First-principles data

NaYCu2P2 (space group P-3m1) by r²SCAN => permittivity at 633 nm (ε1) 16, permittivity at 633 nm (ε2) 15
Zr3Rh2PdZnAl2 (space group Amm2) by r²SCAN => permittivity at 633 nm (ε1) 2.2, permittivity at 633 nm (ε2) 26
Sc6P2Te3S (space group C2/m) by r²SCAN => permittivity at 633 nm (ε1) 3.4, permittivity at 633 nm (ε2) 11
Ni4GaGe3 (space group Cm) by r²SCAN => permittivity at 633 nm (ε1) -0.94, permittivity at 633 nm (ε2) 18
Zn8Al (space group I4/mmm) by r²SCAN => permittivity at 633 nm (ε1) -35, permittivity at 633 nm (ε2) 4.4
SrIn6Sn2 (space group P4/mmm) by r²SCAN => permittivity at 633 nm (ε1) -25, permittivity at 633 nm (ε2) 24
ScZrAu6 (space group Pmm2) by r²SCAN => permittivity at 633 nm (ε1) 1.1, permittivity at 633 nm (ε2) 16
Nb5Rh6Cu (space group Immm) by r²SCAN => permittivity at 633 nm (ε1) -0.91, permittivity at 633 nm (ε2) 33
SrPd2In2 (space group I4/mmm) by r²SCAN => permittivity at 633 nm (ε1) -13, permittivity at 633 nm (ε2) 7.7
SrMgPd2Si2 (space group P-3m1) by r²SCAN => permittivity at 633 nm (ε1) -5.4, permittivity at 633 nm (ε2) 11
Mg2Pd4GaSn (space group R-3m) by r²SCAN => permittivity at 633 nm (ε1) -7.5, permittivity at 633 nm (ε2) 3.3
SrPdCu2Si (space group Imm2) by r²SCAN => permittivity at 633 nm (ε1) -5.1, permittivity at 633 nm (ε2) 13